Q: What does r2SCAN+rVV10 give for a surface Al atom (bonded to 3 Al, and to 2 O of the adsorbate; 0.9 Å above the adsorbate-free surface's top heavy atom) beside the adsorbed product of the step MoO2Cl2 → MoOCl2* + O* on bare Al(111) (coverage 0.91 per nm²) (remark: the product may have lower forms)?
A: The smallest bond length d(Al–Al) is 2.79 Å, the maximum Al–Al bond length is 3.01 Å, the minimum Al–O bond distance to the adsorbed species is 1.79 Å and the length of the longest aluminum–oxygen bond to the adsorbed species is 1.82 Å.